Calculated properties

According to r2SCAN meta-GGA, the P(i)⁰ defect in InGa6P7 in Imm2, #44 (28 atoms per supercell) has a calculated HOMO-LUMO energy gap ΔEHL of 0.000 eV.

According to HSE06 hybrid DFT, a (110)-oriented surface of Y5Ru4Ni in P4/mmm, #123 (4.8 Å thick film) has a calculated VBM–CBM gap of 0.0 eV.